Formula & Symmetry & System & Functional & Remark & Result & lab value \\
\hline
In3Al2As4Sb & C2 & substitutional zinc impurity at the aluminum site (next to 4 As), 1 in every 6 substituted & SCAN+rVV10 & doubtful: it includes the strain energy of another functional's geometry & substitution energy 1.07 eV & - \\
Zr4Os & P-1 & - & DFT-r2SCAN & - & elastic Debye temperature 295.4 K & - \\
Ba3Ti2MnO9 & P-3m1 & - & r2SCANh & - & calculated widest gap near the Fermi level 2.479 eV; calculated gap between filled and empty levels 2.479 eV; largest spin moment on one atom 2.891 μB & - \\
CuFe2S3 & Pnma & (010) surface, 4.8 Å film & HISS & doubtful & calculated band gap 0.55 eV & - \\
W3MoSe7Te & Pm & substitutional chlorine impurity at the selenium site (site 5 of 7), 1 in every 28 substituted & r2SCAN+D3(BJ)+SOC & doubtful: it includes the strain energy of another functional's geometry & substitution energy 1.07 eV & - \\
Ag4CuAuN2Te8 & P-4 & - & vdW-DF3-opt1 & - & formation energy 0.36 eV/atom & - \\
MgAg2Zn & Fm-3m & (110) surface, 11.3 Å film & vdW-DF3-opt2 & doubtful: it includes the strain energy of another functional's geometry & surface energy 1.03 J/m2 & - \\
Hf4C3 & R-3m & - & rVV10 & - & calculated band gap 0.00 eV & - \\
TlCl2Br & Cm & - & rVV10 & - & electron effective mass 0.36 m_e & - \\
V4MoCr3 & Pmmm & - & revTPSS & - & density of states within about 0.4 eV of the Fermi level 0.987 states/eV per atom & - \\
Mg2GeO4 & P-3m1 & - & SevenNet-0+D3(BJ) (machine-learned potential) & - & shear modulus (Hill average) 61.56 GPa; Young's modulus (Hill average) 156.7 GPa; elastic constant C11 168.2 GPa; elastic constant C12 69.73 GPa; elastic constant C13 68.27 GPa; elastic constant C33 326.2 GPa & Mg2GeO4 (spinel, Fd-3m): shear modulus 110 GPa (single crystal, 298 K) \\
NbWMo3(110) slab & I4mm & 4.5 Å thick layer & r2SCAN+SOC & - & density of states within about 0.2 eV of the Fermi level 1.028 states/eV per atom & - \\
PdAg5(100) slab & Cmmm & 8.1 Å thick layer & r2SCAN+SOC & - & density of states within about 0.2 eV of the Fermi level 0.259 states/eV per atom & - \\
Ag2SnTe3 & Cc & - & DFT-PBEsol & - & bulk modulus 44 GPa & - \\
Ag2Cu4Al & R3m & - & PET-OMat-S (machine-learned potential) & - & formation energy 0.06 eV/atom & - \\
Mg8SiSn3 & - & (111) film, about 12 Å thick, with Cd for the outermost Mg & HLE16 & - & work function 4.39 eV & - \\
Ba2GeP2 & P21/c & - & DFT-PBEsol & - & formation energy -0.89 eV/atom & - \\
Cu3Au-type TaIr3 & - & substitutional bismuth impurity at the tantalum site, 1 in every 8 substituted & DFT-PBEsol & - & substitution energy 4.23 eV & - \\
Zn8S3Se5 & R3m & - & DD-r2SCANH+SOC & - & calculated widest gap near the Fermi level 2.623 eV; calculated gap between filled and empty levels 2.623 eV & - \\
Mg2IrZn2 & C2/c & - & rMS-RPBEl & - & density of states within about 0.2 eV of the Fermi level 0.372 states/eV per atom & - \\
Mg3Pt12Au & P4/mmm & Zn substituting for Mg (site 1 of 2), 1 in 6 & WC & - & density of states within about 0.4 eV of the Fermi level 0.813 states/eV per atom & - \\
BiNbO4 & P-1 & Ce substituting for Nb (site 2 of 2), 1 in 4 & DFT-r2SCAN & - & net spin moment of the cell 0.999 μB; largest spin moment on one atom 0.167 μB & - \\
Al3BAs4 & Cm & - & GAM & - & formation energy 0.28 eV/atom & - \\
Ca2Zn3Ga4Al & P-4m2 & substitutional germanium impurity at the aluminum site, 1 in every 4 substituted & DFT-r2SCAN & - & density of states within about 0.4 eV of the Fermi level 0.273 states/eV per atom & - \\
BaPb2Br3I3 & P-6 & - & DFT-r2SCAN & - & formation energy -1.49 eV/atom & - \\
In5GaAs2Sb4(100) slab & C2 & 20.1 Å thick layer & DFT-r2SCAN & - & mean distance to the nearest neighbour 2.660 Å; distance between the film's outermost nuclei 18.58 Å; shortest distance between two atoms 2.531 Å & - \\
Sc4NiPt3Se14 & R-3m & - & DFT-HSE06 & - & calculated band gap 0.00 eV & - \\
GdMn2Si2 & I4/mmm & (100) surface, 5.8 Å film & PET-OMat-S (machine-learned potential) & - & surface energy 2.31 J/m2 & - \\
Ba6NiAu(10-10) slab & P-31c & 13.3 Å thick layer & DFT-r2SCAN & - & calculated band gap 0.00 eV & - \\
Sr2SnO4 & P42/ncm & substitutional lead impurity at the strontium site, 1 in every 8 substituted & DFT-PBEsol & - & substitution energy 3.93 eV & - \\
InGaP2 & Cm & - & DFT-PBEsol & - & formation energy -0.28 eV/atom & - \\
Y3PtIn5 & P-62m & (10-10) surface, 6.4 Å film & DFT-HSE06 & doubtful: it includes the strain energy of another functional's geometry & surface energy 1.12 J/m2 & - \\